Computed values

Crystal & Space group & Case & Theory & Remark & Result \\
\hline
YSn2 & Cmcm & crystal structure from r2SCAN, cell edges c, a, b in order of increasing length & r²SCAN & - & product ρλ of resistivity and mean free path (constant mean free path, along a) 17.6 ×10⁻¹⁶ Ω m²; product ρλ of resistivity and mean free path (constant mean free path, along b) 21.3 ×10⁻¹⁶ Ω m²; product ρλ of resistivity and mean free path (constant mean free path, along c) 12.3 ×10⁻¹⁶ Ω m²; product ρλ of resistivity and mean free path (constant mean free path, from the conductivity's mean over directions) 16.2 ×10⁻¹⁶ Ω m² \\
HfOsGe & P-62m & r2SCAN structure & r2SCAN with spin–orbit coupling & - & product ρλ of resistivity and mean free path (constant mean free path, along a) 41.3 ×10⁻¹⁶ Ω m²; product ρλ of resistivity and mean free path (constant mean free path, along c) 7.31 ×10⁻¹⁶ Ω m²; product ρλ of resistivity and mean free path (constant mean free path, from the conductivity's mean over directions) 16.2 ×10⁻¹⁶ Ω m² \\
L12 ScIr3 & - & r2SCAN-optimized geometry & r²SCAN & - & product ρλ of resistivity and mean free path (constant mean free path) 6.28 ×10⁻¹⁶ Ω m² \\
Al3Ir & P63/mmc & - & HSE06 & not checked against measurements; the lattice has imaginary phonons at 295 K in one or more functionals & product ρλ of resistivity and mean free path (constant mean free path, along a) 35.5 ×10⁻¹⁶ Ω m²; product ρλ of resistivity and mean free path (constant mean free path, along c) 20.9 ×10⁻¹⁶ Ω m²; product ρλ of resistivity and mean free path (constant mean free path, averaged over directions) 28.8 ×10⁻¹⁶ Ω m² \\
LuPdGa2 & Cmcm & r2SCAN structure, axes a < c < b & r²SCAN & - & product ρλ of resistivity and mean free path (constant mean free path, along a) 13.3 ×10⁻¹⁶ Ω m²; product ρλ of resistivity and mean free path (constant mean free path, along b) 17.5 ×10⁻¹⁶ Ω m²; product ρλ of resistivity and mean free path (constant mean free path, along c) 15.8 ×10⁻¹⁶ Ω m²; product ρλ of resistivity and mean free path (constant mean free path, from the conductivity's mean over directions) 15.3 ×10⁻¹⁶ Ω m² \\
Pt7Cu & Fm-3m & - & r²SCAN & not checked against measurements & product ρλ of resistivity and mean free path (constant mean free path) 5.04 ×10⁻¹⁶ Ω m² \\
TaRhSi & Pnma & r2SCAN structure, axes b < a < c & HSE06 & - & product ρλ of resistivity and mean free path (constant mean free path, along a) 71.1 ×10⁻¹⁶ Ω m²; product ρλ of resistivity and mean free path (constant mean free path, along b) 44.6 ×10⁻¹⁶ Ω m²; product ρλ of resistivity and mean free path (constant mean free path, along c) 64.4 ×10⁻¹⁶ Ω m²; product ρλ of resistivity and mean free path (constant mean free path, from the conductivity's mean over directions) 57.7 ×10⁻¹⁶ Ω m² \\
RuSb & Pnma & - & PBEsol & not checked against measurements & product ρλ of resistivity and mean free path (constant mean free path, along a) 16.3 ×10⁻¹⁶ Ω m²; product ρλ of resistivity and mean free path (constant mean free path, along b) 8.46 ×10⁻¹⁶ Ω m²; product ρλ of resistivity and mean free path (constant mean free path, along c) 13.4 ×10⁻¹⁶ Ω m²; product ρλ of resistivity and mean free path (constant mean free path, averaged over directions) 11.8 ×10⁻¹⁶ Ω m² \\